First-principles data

| formula | space group | theory | shortest Ti–neighbor distance in the first coordination shell [Å] | longest Ti–neighbour distance in the first coordination sphere [Å] |
|---|---|---|---|---|
| AlGa₃TiO₈ | No. 8 | DFT (r2SCAN) | 1.914 | 1.981 |
| TiSnS3Se | Pm | rVV10 | 2.453 | 2.691 |
| TiNbSe₄ | No. 10 | r2SCAN+D3(BJ) | 2.550 | 2.563 |